First-principles data

1. O-deficient, Ca-doped monoclinic HfO2 (P21/c), 6.25% of cation sites holding Ca and 3.12% of O sites empty for charge neutrality, -2% biaxial strain relative to the polar phase's (001) plane, lowest-energy orientation for this phase, one Hf30Ca2O62 SQS cell: PBEsol (remark: not checked against measurements) energy relative to the polar o-phase (Pca2_1) film -25.6 meV per formula unit
2. Ti-substituted HfO2 (monoclinic, P21/c) with a Ti cation fraction of 6.25%, +2% biaxial strain relative to the polar phase's (001) plane, lowest-energy orientation for this phase, one Hf30Ti2O64 SQS cell: HSE06 on r2SCAN+rVV10 geometries (remark: not checked against measurements) energy relative to the polar o-phase (Pca2_1) film -91.3 meV per formula unit